A neutral S vacancy (site 1 of 5) in Hf3ZrS5Te3 [Pm] (24-atom cell) was studied in BEEF-vdW, where its calculated HOMO-LUMO gap equals 0.000 eV. The point defect Ag(Ta) in TaAs [I41md] (on 1 of 18 sublattice sites) was studied in hybrid DFT (HSE06), where its calculated HOMO-LUMO gap equals 0.000 eV. The neutral point defect V(As) (site 1 of 4) in GaAl7As4Sb4 [R3m] (48-atom supercell) was studied in DFT (r2SCAN), where its calculated HOMO-LUMO gap equals 0.000 eV. The point defect P(S) (site 6 of 8) in ordered HfS1.6Se0.4 [P3m1] (on 1 of 24 sublattice sites) was studied in HSE06+D3(BJ), where its calculated HOMO-LUMO gap equals 0.000 eV. Within SOGGA, the point defect Cl(O) (site 1 of 2) in Ca2VO3 [Immm] (on 1 of 24 sublattice sites) is found to have a calculated HOMO-LUMO gap of 0.431 eV. A neutral Cd interstitial in CsCdZn3As3 [Pmm2] (32-atom cell) was studied in optB88-vdW, where its calculated HOMO-LUMO gap equals 0.000 eV. Within HISS, InGa5PSb5 [P3m1] (remark: doubtful: the cell isn't fully relaxed) is found to have a calculated HOMO-LUMO gap of 0.149 eV. Within WC, the point defect Pd(Ni) in Mg2NiO4 [Imma] (on 1 of 8 sublattice sites) is found to have a calculated HOMO-LUMO gap of 0.017 eV.